crystal; space group; system; method; remark; highest phonon wavenumber at q = 0 (without LO–TO splitting) [cm^-1]
ScInS3; P21/m; -; rVV10; without LO-TO splitting; 356
hcp Au; P63/mmc; -; DFT-r2SCAN; without LO-TO splitting; 134
tetragonal AgGa₂Y₃; P4/mmm; -; PET-OMat-S (machine-learned potential); without LO-TO splitting; 161
trigonal NTi₂; P3̄m1; strained +2.4% in shear between [112̄0] and [11̄00]; DFT-r2SCAN; without LO-TO splitting; 593
Cu2AlGaS4; I-4; -; DFT-HSE06; without LO-TO splitting; 438
cubic Br₃Ca₃P; Pm3̄m; -1% uniaxial deformation along [001]; DFT-r2SCAN; without LO-TO splitting; 242
triclinic CdHg₅S₂Se₄; P1; +1% (001) biaxial strain, out-of-plane dimension fixed; Stillinger-Weber (force field); without LO-TO splitting; 338
trigonal BGaP₂; P3m1; -; DFT-PBEsol; without LO-TO splitting; 727
trigonal Al₃Cu₂; P3̄m1; -; PET-OMAD-S (machine-learned potential); without LO-TO splitting; 343
In3GaSe3S; Cm; at 4 GPa; HSE06+D3(BJ); without LO-TO splitting; 318
tetragonal OSe₄Zn₅; I4̄m2; -; DFT-PBEsol; without LO-TO splitting; 347
rhombohedral ordered Mg₀.₄Hg₀.₂Zn₀.₄Te; R3m; P = 1 GPa; DFT-HSE06; without LO-TO splitting; 292